Computed values

Calculations on the etch step (*Si)2(*SiH)Si(OH) + HF(g) → (*Si)(*SiH)SiF(OH) + *SiH (HF breaking the Si-Si back bond) on OH/H-terminated Si(100)-(2×1), one OH and one H per dimer, with the OH groups all on one side of the row (1.18 nm² cell) with ωB97M-V//r2SCAN+rVV10 with a CCSD(T) cluster correction (remark: not checked against measurements) yield an adsorption energy before reaction (negative if bound) of -0.63 eV and a reaction energy referenced to the separated reactants of -0.82 eV.

With HSE06-D3(BJ)//r2SCAN+rVV10 with a ωB97M-V cluster correction, we obtain for the etch step (*O)3Si(SH) + HCl(g) → (*O)2SiCl(SH) + *OH (HCl breaking the Si-O back bond) on low-cristobalite SiO$_{2}$(101) carrying 4.9 single silanol (≡Si–OH) sites per nm² (1.63 nm² cell) (remark: not checked against measurements) a reactant adsorption energy (negative if bound) of -0.43 eV and a ΔE$_{rxn}$ from isolated reactants to product of 0.97 eV.